DFT results

Calculations on 2H-WS2 (P63/mmc) containing 2.3×10²¹ cm⁻³ substitutional Cl_S defects (6.25% of S sites) (bulk layered crystal, periodic array of neutral dopants, at the undoped r2SCAN+rVV10 lattice, no spin-orbit coupling) with HSE06 on r²SCAN+rVV10 geometries (remark: this method missed its lab check) yield a calculated change in the band gap on doping (between the host-like band edges) of -0.238 eV.

Calculations on the nitrogen-arsenic pair (NC–AsC) in carbon in No. 227 (in its lowest form at each charge) with HSE06 yield a change in formation energy at a hydrostatic volume change of -1.5% (charge +1, Fermi level at the valence band top) of 546 meV, a change in formation energy at a hydrostatic volume change of +1.5% (charge +1, Fermi level at the valence band top) of -533 meV, a change in formation energy at -2% biaxial strain in the (001) plane in the most favourable orientation (charge +1, Fermi level at the valence band top) of 1215 meV, a change in formation energy at +2% biaxial strain in the (001) plane in the most favourable orientation (charge +1, Fermi level at the valence band top) of -1094 meV, a change in formation energy at -1% strain under uniaxial stress along [110] in the most favourable orientation (charge +1, Fermi level at the valence band top) of 298 meV and a change in formation energy at +1% strain under uniaxial stress along [110] in the most favourable orientation (charge +1, Fermi level at the valence band top) of -369 meV.

With LC-ωPBE-D3(BJ)/SMD//B3LYP-D4, we obtain for the aqueous cleavage of the Si-H bond of Si(GeH3)2F-H (a cluster model of SiGe) by OH⁻ (3 further explicit waters, etchant at 1 mol/L, associative path) (remark: this method missed its lab check) a Gibbs energy of the reactant complex relative to the separated reactants (25 °C) of 41.6 kJ/mol, a Gibbs energy of the intermediate relative to the separated reactants (adduct, 25 °C) of -15.6 kJ/mol, a Gibbs energy of the second transition state relative to the separated reactants (Si-H breaks and 2 H transfers, 25 °C) of 40.8 kJ/mol and a Gibbs energy of the product complex relative to the separated reactants (25 °C) of -87.5 kJ/mol.

With PBEsol on rescaled r²SCAN geometries, we obtain for a free-standing 1.24 nm thick (111) film of NiSi2 in Fm-3m (12 atomic layers, both faces Si-terminated and cut 0.78 Å above the next Ni layer, with 8 F atoms/nm² adsorbed in an ordered layer on the top face, 300 K, current along [1-21]) (remark: not checked against measurements) a ballistic conductance per width (Fermi level shifted by -0.2 eV) of 8.13 G₀/nm, a ballistic conductance per width (Fermi level shifted by -0.1 eV) of 7.91 G₀/nm, a ballistic conductance per width (Fermi level shifted by +0.1 eV) of 8.01 G₀/nm and a ballistic conductance per width (Fermi level shifted by +0.2 eV) of 8.62 G₀/nm.

Calculations on interstitial O at the 60° dislocation with Burgers vector b = 1/2⟨110⟩ in copper in No. 225 (Burgers vector 1/2⟨110⟩, line along ⟨110⟩, glide plane (111), one defect per 7.6 Å of line) with r²SCAN on PBEsol geometries (remark: this method missed its lab check) yield a binding energy to the dislocation (positive if they attract) of 0.62 eV.

Calculations on a perovskite-type SrTiO3/LaAlO3 superlattice with (001) interfaces (1 and 1 cation planes in turn, stress-free, space group P4bm, pseudocubic axes a ≤ b) with PBEsol on r²SCAN+rVV10 geometries (remark: not checked against measurements) yield a mean Born effective charge of Sr along a of 2.54 e, a mean Born effective charge of Sr along b of 2.54 e, a mean Born effective charge of Sr along c of 2.98 e, a mean Born effective charge of La along a of 4.34 e, a mean Born effective charge of La along b of 4.34 e and a mean Born effective charge of La along c of 4.04 e.

With scalar-relativistic r²SCAN, we obtain for the B + Kr system (two neutral atoms in free space) (lowest electronic state found, spin-unrestricted) a net number of unpaired spins (0.9 Å apart) of 1, a net number of unpaired spins (1 Å apart) of 1, a net number of unpaired spins (1.1 Å apart) of 1, a net number of unpaired spins (1.2 Å apart) of 1, a net number of unpaired spins (1.3 Å apart) of 1 and a net number of unpaired spins (1.4 Å apart) of 1.

Calculations on the reaction O-H* + Ru(C6H6)(chd) → O-Ru(C6H6)(chd·H)* (Ru(C6H6)(chd) = (benzene)(1,3-cyclohexadiene)ruthenium) at a full inhibitor layer of acetic acid (bound by AcOH + OH* → C2H3O2* + H2O; 0.7 per nm²) on methylated amorphous SiO2 (a model of SiOCH), with 2.8 Si-CH3 and 1.4 OH per nm² (1.45 nm² cell) with r²SCAN+rVV10 (remark: not checked against measurements; a spectator ligand has slipped on or left its metal; from a constrained structure, not a true saddle; one patch of a glass that a learned potential made; the slab may have a lower form) yield a transition-state energy (relative to the separated reactants) of 1.55 eV, an activation barrier (from the adsorbed state) of 2.15 eV and a shift of the transition-state energy by the inhibitor (inhibited less uninhibited surface, each at its best site) of 1.35 eV.

With ωB97M-V/C-PCM//B3LYP-D4 with no outer waters and a literature proton hydration energy, we obtain for the aqueous half-reaction [Cu(CH2N5)(H2O)5]⁺ + e⁻ ⇌ [Cu(CH2N5)(H2O)] + 4 H2O (ligand, in any protonation state: 5-aminotetrazolate) (remark: the same calculation in ωB97M-V/SMD missed its lab check) a standard reduction potential vs SHE of 0.78 V.

Calculations on wurtzite Al0.75Sc0.25N containing 8.33 at.% lutetium relative to total cations (stress-free, one quasi-random Al32Sc12Lu4N48 cell) with PBEsol (remark: the same calculation in r2SCAN+rVV10 missed its lab check) yield an electromechanical coupling kt² of 21.0 %.

Calculations on Ru(EtCp)2 adsorbed on Ru(0001) precovered with 5.0 H per nm² (1.59 nm² cell) with rev-vdW-DF2 (remark: this method missed its lab check on clean surfaces; the search may have missed a lower arrangement of the layer) yield an adsorption energy (negative if bound) of -1.43 eV and a change in adsorption energy from the clean surface (positive if weaker) of 0.03 eV.

Calculations on Si-O hydrolysis of Si(OH)3-OGa(OH)2(H2O)(aq) by H2O (Ga silicate cluster) (3 further explicit waters, in pure water, associative path) with LC-ωPBE-D3(BJ)/SMD//B3LYP-D4 (remark: this method missed its lab check; the change with temperature is unreliable; the metal has fewer neighbors than in many solids, so may react far more easily than its film; the metal may hold too few waters; forms with a further bridge, which can be much lower, were left out) yield a log10 of the Eyring rate per bond in s⁻¹ (80 °C, in pure water) of 1.7 and a log10 of the Eyring rate per bond in s⁻¹ (160 °C, in pure water) of 2.4.

Calculations on GaMe3 adsorbed on hydroxylated wurtzite ZnO(10-10), with 3.0 terminal OH, 3.0 bridging OH and 3.0 H2O per nm² (coverage 0.75 per nm², intact) with HSE06-D3//r²SCAN+rVV10 (remark: not checked against measurements; a bond of the surface opens) yield an adsorption energy (negative if bound) of -1.04 eV.

Calculations on a suspended (110)-oriented film, 1.05 nm in thickness, of ruthenium aluminide in No. 221 (5 atomic layers, with 7.9 F atoms/nm² adsorbed in an ordered layer on the top face, 300 K, current along [001]) with r2SCAN (remark: not checked against measurements; magnetic here, unlike the bulk, perhaps spuriously; functionals differ widely on its moments) yield a ballistic conductance per width (Fermi level shifted by -0.2 eV) of 16.6 G₀/nm, a ballistic conductance per width (Fermi level shifted by -0.1 eV) of 15.1 G₀/nm, a ballistic conductance per width (Fermi level shifted by +0.1 eV) of 13.2 G₀/nm and a ballistic conductance per width (Fermi level shifted by +0.2 eV) of 11.7 G₀/nm.

With LDA, we obtain for an anatase cell of 8 TiO2 units with 3 of its titanium atoms replaced by silicon (one quasi-random cell, stress-free, space group P2, the ideal anatase cell's axes a ≤ b, single domain at 0 K and fixed strain) (remark: the same calculation in r2SCAN+rVV10 missed its lab check) a lowest principal static permittivity of 19.8, a middle principal static permittivity of 22.7 and a highest principal static permittivity of 29.5.

With scalar-relativistic Hartree-Fock, we obtain for the N + Te system (two neutral atoms in free space) (lowest electronic state found, relative to the separate atoms) (remark: not checked against measurements) an interaction energy (1.6 Å apart) of 2.390 eV and an interaction energy (1.8 Å apart) of 0.356 eV.

Calculations on an individual Ir ad-atom on Ir(111) whose topmost layer has one in four atoms replaced by Mo with RPBE (remark: the same calculation in r2SCAN+rVV10 missed its lab check on metal adatoms; the added element's arrangement is assumed) yield an adsorption energy from the free atom (negative if bound) of -5.425 eV.

With ωB97M-V//r²SCAN+rVV10 with a CCSD(T) cluster correction, we obtain for the reaction SiH2CH3* + H* → SiH2* + CH4(g) (elimination from an adsorbed fragment; the group's CH3 leaves with the other site's H) at neighbouring atoms of two dimers in one row (Si-SiH2CH3 and Si-H) on otherwise H-covered Si(001) with a (2×1) reconstruction (2.36 nm² cell) (remark: not checked against measurements) an activation barrier of 3.13 eV.

With PBEsol, we obtain for orthorhombic Hf0.5Zr0.5O2 (Pbcn, nonpolar) doped with 6.25 cation% Sc and 3.12 anion% F (stress-free, one quasi-random Hf15Zr15Sc2O62F2 cell) (remark: not checked against measurements) a shortest edge of the pseudocubic cell of 4.940 Å, a middle edge of the pseudocubic cell of 5.205 Å and a longest edge of the pseudocubic cell of 5.698 Å.

Calculations on SiH3(NMe2) adsorbed on fluorinated monoclinic HfO2(001), with 7.6 bridging F per nm² (coverage 0.95 per nm², intact) with ωB97M-V//r²SCAN+rVV10 (remark: not checked against measurements; one of several forms of this termination; the surface is metastable, as it has a lower form; at best metastable, as a reacted form is lower in r2SCAN+rVV10) yield an adsorption energy (negative if bound) of -1.43 eV.

Calculations on tetratin triphosphide in No. 166 (r2SCAN structure) with LAK yield a mean Fermi velocity of 9.23 ×10⁵ m/s.

With ωB97M-V//ωB97X-D3(BJ), we obtain for gaseous Mg(NHtBu) (name: (tert-butylamido)magnesium) (remark: not checked against measurements) an adiabatic electron affinity of 1.15 eV.

Calculations on an In atom (neighbours O at 2.10, 2.16, 2.18, 2.19 and 2.20 Å; nearest metal Ga at 2.97 Å; 2.5 Å from the defect) at an O vacancy (charge +1; the missing O was bonded to 1 In, 1 Ga and 2 Zn; nearest metals Zn at 2.1 Å, Zn at 2.1 Å, In at 2.5 Å, Ga at 2.9 Å and Ga at 3.2 Å) in amorphous In-Ga-Zn oxide (In:Ga:Zn = 3:1:2) with LAK on r²SCAN geometries (remark: a learned potential made the glass; it may ionize in a larger cell; this form is never the stable one in HSE06) yield a net s spin on the atom (in its PAW sphere) of 0.006 electrons, a net p spin on the atom (in its PAW sphere) of 0.002 electrons and a net d spin on the atom (in its PAW sphere) of 0.002 electrons.

Calculations on TiF4* + AlI2* → AlFI2* + TiF3* on Al3Ti(110) (Al termination) with harmonic transition-state theory on optB88-vdW//rev-vdW-DF2 (remark: the same calculation in rev-vdW-DF2 missed its lab check on barriers) yield a log10 of the forward rate constant in s⁻¹ (200 °C, per site at unit coverages) of 6.3, a log10 of the forward rate constant in s⁻¹ (300 °C, per site at unit coverages) of 7.5, a log10 of the forward rate constant in s⁻¹ (400 °C, per site at unit coverages) of 8.4 and a log10 of the backward rate constant in s⁻¹ (300 °C, per site at unit coverages) of 11.4.

With optB88-vdW//rev-vdW-DF2, we obtain for *H2O + *O → 2 *OH over CoAl(110) (Al/Co-terminated) (remark: not checked against measurements) a reaction energy (each species adsorbed separately) of -0.46 eV.

With r²SCAN+rVV10, we obtain for the reaction O-[C3H9Si]* + MoO2Cl2 → O-MoO2Cl* + [C3H9Si]Cl at a full inhibitor layer of (diethylamino)trimethylsilane (bound by SiMe3(NEt2) + H* → SiC3H9* + C4H11N; 2.7 per nm²), less one molecule per cell, on amorphous Al2O3 with 7.2 OH per nm² (1.11 nm² cell) (remark: one patch of a glass that a learned potential made; the slab has a lower form) a Bader charge of the reacting O atom at the transition state of -1.38 e, a Bader charge of the reacting Si atom at the transition state of 2.92 e, a Bader charge of the reacting Mo atom at the transition state of 2.60 e and a Bader charge of the reacting Cl atom at the transition state of -0.66 e.

Calculations on near-interfacial V_O in an amorphous HfO2/In3GaZn2O8 bilayer, both layers amorphous (2.5 Å into the amorphous In3GaZn2O8 from interface 1, at a site bonded to 3 In + 1 Zn) with TASK (remark: one site in one model; the glass itself may hold the carrier; a lower structure may be missing; the same calculation in HSE06 missed its lab check) yield a transition level above valence band of amorphous In3GaZn2O8 (+2/0) of 1.56 eV.

Calculations on the reaction Si-H + H2 → Si-H + H2 of one molecule with one Si-H bond in amorphous hydrogenated silicon carbonitride (a-SiCN:H) containing 39 at.% hydrogen (Si36N22C28H54 model) (at one 1.48 Å bond picked for a low transition state, with the attacked Si bonded to 1 H and 3 C, and the leaving H to 1 Si) with PBE0-D3(BJ) on r²SCAN+rVV10 geometries (remark: the same calculation in r2SCAN+rVV10 missed its lab check on reaction energies; the glass is a bond-switching model; an exchange, so it measures only a rearrangement of the glass) yield a reaction energy (from the free gas and the empty glass, with the by-product removed to the gas, negative if favourable) of 0.00 eV.

Calculations on the gas-phase reaction Hf(OH)(OMe)3 → Hf(OH)(OMe)2 + OMe with a collision-limit estimate on ωB97M(2)//PBE0-D3(BJ) (remark: not checked against measurements) yield a log10 of an upper bound on the high-pressure rate constant in s⁻¹ (200 °C) of -34.8, a log10 of an upper bound on the high-pressure rate constant in s⁻¹ (300 °C) of -25.4 and a log10 of an upper bound on the high-pressure rate constant in s⁻¹ (400 °C) of -18.8.

With LAK ΔSCF on r²SCAN geometries, we obtain for an O atom (bonded to 2 Ti at 1.94 to 2.00 Å and 2 Hf at 2.54 to 2.56 Å; 1.9 Å into the amorphous HfO2 from the electrode's outer plane) in a stack of TiN(001)–amorphous HfO2–TiN(001) junction with O added at an areal density of 5.2 nm⁻² (remark: atoms' shifts narrowly missed their lab check; one small model of the interface; the stack has a lower, rebuilt form; the shift's zero is unsure by a few tenths of an eV) a core-level O 1s binding-energy shift (relative to the mean line 3 to 5.5 Å from the metal in the amorphous HfO2) of -0.66 eV.

With r²SCAN+rVV10, we obtain for the reaction Si-O + H2O → Si-OH + H-O of one molecule with one Si-O bond in glassy phosphosilicate network of composition Si32P4O74 with 0.125 P atoms per Si (at one 1.63 Å bond picked for a low transition state, with the attacked Si bonded to 4 O, and the leaving O to 2 Si at an angle of 126° to the bond) (remark: this method missed its lab check on reaction energies; the glass is a bond-switching model) a free energy of reaction (each gas at 1 bar, 25 °C) of 0.02 eV, a free energy of reaction (each gas at 1 bar, 400 °C) of 0.63 eV and a free energy of reaction (each gas at 1 bar, 900 °C) of 1.41 eV.

With B3LYP-D4/C-PCM with no outer waters, we obtain for aqueous [In(C4H3O4)(OH)(H2O)4]⁺ (octahedral, singlet, ligand bound by 1 carboxyl O, protonated at carboxyl O; ligand, in any protonation state: maleate) a bond length from In to the ligand's carboxyl O of 2.165 Å, a bond length from In to hydroxide of 2.047 Å, a shortest bond length from In to water of 2.237 Å and a longest bond length from In to water of 2.281 Å.